Ge2 Si1 Sn1 in R3m, no. 160, scandium incorporated on the tin sublattice (site 2 of 2), 1-in-8 replacement
functional: PBEsol
density of states within about 0.4 eV of the Fermi level: 0.154 states/eV per atom

Fe6SiGe2 in P31m, neutral Fe vacancy (13-fold site), 27-atom cell, from the pure elements
functional: PBEsol
formation energy: 1.04 eV

Hf1 In1 Zr6 in P6̄m2, no. 187
functional: PET-MAD-S 1.6 (machine-learned potential)
formation energy: -0.12 eV per atom

Ta2AuAl in I4/mmm, (100) surface, 7.8 Å film
functional: PBEsol
density of states within about 0.2 eV of the Fermi level: 0.708 states/eV per atom

Mn3 Ni1(0001) surface in P6₃/mmc, no. 194, 5.9 Å thick layer
functional: LDA
remark: doubtful: it includes the strain energy of another functional's geometry
surface energy: 5.12 J/m²

Ag2 Br4 Hg1(101) surface in I4̄2m, no. 121, 16.1 Å thick layer
functional: r²SCAN
electron affinity: 5.02 eV

LiBa4Ru3O12 in Im-3m
functional: LDA
remark: not the ground state
density of states within about 0.4 eV of the Fermi level: 0.712 states/eV per atom
largest spin moment on one atom: 0.001 μB

Al6 Pt1 Sr1 in P4/mmm, no. 123, silver incorporated on the platinum sublattice, 1-in-4 replacement
functional: SG4
substitution energy: 2.50 eV